DFT results

Calculations on ordered GaAs₀.₇₅Sb₀.₂₅ (Pmm2, #25) with PET-OMat-S (machine-learned potential) yield a G_Hill of 35.33 GPa, a Young's modulus E in the Hill approximation of 87.14 GPa, a Poisson's ratio (Voigt–Reuss–Hill average) of 0.233, an empirically predicted hardness HV of 5.334 GPa, a speed of sound (longitudinal, polycrystalline) of 4.450 km s⁻¹ and a polycrystalline transverse sound velocity of 2.624 km s⁻¹. Calculations on Fe5Ni3 (Cmmm) with SevenNet-l3i5 (machine-learned potential) yield a G_Hill of 59.44 GPa and a Young's modulus E in the Hill approximation of 156.4 GPa. With PET-OMat-S (machine-learned potential), we obtain for Ga₆AlSb₇ (Cm, #8) a G_Hill of 29.89 GPa and a Young's modulus E in the Hill approximation of 73.80 GPa. With MACE-MPA-0 (machine-learned potential), we obtain for SrCaPt₃O₈ (R3m, #160) a G_Hill of 37.01 GPa, a Young's modulus E in the Hill approximation of 100.0 GPa, a C11 of 206.4 GPa, a C12 of 110.7 GPa, a C13 of 72.27 GPa and a C33 of 131.5 GPa. Calculations on TiTaNbC₃ (P3̄m1, #164) (P3̄m1 ordered phase, 33% dissimilar pairs) with PET-OMat-S (machine-learned potential) yield a G_Hill of 177.3 GPa, a Young's modulus E in the Hill approximation of 438.9 GPa, a highest Γ-point phonon frequency of the simulation cell of 681.1 cm⁻¹ and a ΔE relative to the P3m1 configuration of 0.397 meV atom⁻¹. Calculations on ordered Ta₀.₅Nb₀.₅P₄ (P4/mmm, #123) with PET-OMat-S (machine-learned potential) yield a G_Hill of 60.68 GPa, a Young's modulus E in the Hill approximation of 153.2 GPa, a Poisson's ratio (Voigt–Reuss–Hill average) of 0.262, a speed of sound (longitudinal, polycrystalline) of 6.080 km s⁻¹, a polycrystalline transverse sound velocity of 3.451 km s⁻¹ and a Debye temperature ΘD from the average sound velocity of 444.3 K. With DFT-PBEsol, we obtain for ordered Hg₀.₅Zn₀.₅Te (P6₃mc, #186) a G_Hill of 17.39 GPa, a Young's modulus E in the Hill approximation of 46.18 GPa, a C11 of 67.40 GPa, a C12 of 34.96 GPa, a C13 of 29.03 GPa and a C33 of 81.49 GPa. Calculations on In2PAs (R-3m) with PET-OMat-S (machine-learned potential) yield a G_Hill of 27.82 GPa, a Young's modulus E in the Hill approximation of 72.23 GPa, a C11 of 96.59 GPa, a C12 of 37.56 GPa, a C13 of 45.17 GPa and a C33 of 87.62 GPa. With r2SCAN+rVV10, we obtain for ZnZrF6 (Fm-3m) a G_Hill of 33.80 GPa, a Young's modulus E in the Hill approximation of 90.40 GPa, a C11 of 199.4 GPa, a C12 of 39.27 GPa and a C44 of 17.29 GPa. Calculations on Sc₂PbTe₄ (Pnma, #62) with PET-OMAD-S (machine-learned potential) yield a G_Hill of 21.19 GPa, a Young's modulus E in the Hill approximation of 54.45 GPa, a Poisson's ratio (Voigt–Reuss–Hill average) of 0.285, a speed of sound (longitudinal, polycrystalline) of 3.291 km s⁻¹, a polycrystalline transverse sound velocity of 1.805 km s⁻¹ and a Debye temperature ΘD from the average sound velocity of 194.0 K. With PET-MAD-S 1.6 (machine-learned potential), we obtain for Ag₂CaNI (P4/mmm, #123) a G_Hill of 24.88 GPa, a Young's modulus E in the Hill approximation of 65.85 GPa, a C11 of 90.78 GPa, a C12 of 64.75 GPa, a C13 of 38.58 GPa and a C33 of 96.33 GPa. Calculations on VI₂ (P3̄m1, #164) with PBE+D3(BJ) yield a G_Hill of 13.35 GPa, a Young's modulus E in the Hill approximation of 33.52 GPa, a C11 of 63.74 GPa, a C12 of 17.07 GPa, a C13 of 10.28 GPa and a C33 of 25.28 GPa.